CsSrBr<sub>2</sub>Cl (space group Pm) | rev-vdW-DF2 | volume: 40.3 Å³/atom
TiNiGe (space group Pnma) | PBE | volume: 14.0 Å³/atom